Within DFT (r2SCAN), In₃Pt₂TiSc₂ (space group Amm2) (remark: metallic, and in good metals electrons carry most of the heat) is found to have a B/G of 2.10, a longitudinal speed of sound of 4.44 km s⁻¹, a transverse acoustic velocity of 2.40 km s⁻¹, a Debye-averaged speed of sound of 2.67 km s⁻¹, a T_Debye of 296 K and a lower limit of lattice thermal conductivity of 0.71 W/mK.
SrGeWO₆ (space group P312) was studied in DFT (r2SCAN), where its occupation n_2p per O atom equals 5.0 and its barycentre of the filled part of the O 2p band referenced to the valence band edge Ev equals -1.90 eV.
Within DFT (r2SCAN), AuCs₃F₆ (space group P4/mnc) is found to have a mean net atomic charge of Cs from Bader analysis of 0.92 e, a mean net atomic charge of Au from Bader analysis of 1.53 e and a mean net atomic charge of F from Bader analysis of -0.71 e.
Au₂Co₃Ta₂ (space group R3̄m) was studied in DFT (r2SCAN), where its occupation n_5d per Ta atom equals 4.1, its centre of gravity of the occupied Ta 5d states with respect to the Fermi energy equals -2.77 eV, its occupation n_3d per Co atom equals 7.8, its centre of gravity of the occupied Co 3d states with respect to the Fermi energy equals -2.23 eV, its occupation n_5d per Au atom equals 9.6 and its centre of gravity of the occupied Au 5d states with respect to the Fermi energy equals -4.91 eV.
Within DFT (r2SCAN), Al₃GaIr₂Sc₂ (space group Cm) is found to have a 450 nm reflectance of 45 %, a 550 nm reflectance of 53 %, a 633 nm reflectance of 55 % and a 650 nm reflectance of 56 %.
GaAuSr (space group P6₃/mmc) was studied in DFT (r2SCAN), where its atomic volume equals 25.2 Å³ per atom.
ferroelastic tripotassium sodium diselenate was studied in DFT (r2SCAN), where its principal component of the electric field gradient at the sodium site equals -0.198 ×10²¹ V/m², its asymmetry parameter of the electric field gradient at Na equals 0.64, its abs(CQ) for Na equals 0.498 MHz, its highest Na NQR frequency equals 0.265 MHz, its principal component of the electric field gradient at the selenium site equals -2.58 ×10²¹ V/m² and its asymmetry parameter of the electric field gradient at Se equals 0.47.
Within r²SCAN+rVV10 shifted to the HSE06 gap, LaNI (space group C2/m) is found to have a RI (long-wavelength limit) of 2.51, an electronic part of the relative permittivity (εel) of 6.30, a refractive index at 589 nm of 2.74, a birefringence Δn at long wavelengths of 0.228, a Δn at 589 nm of 0.386 and an E_onset (direct absorption, α = 1/μm) of 1.77 eV.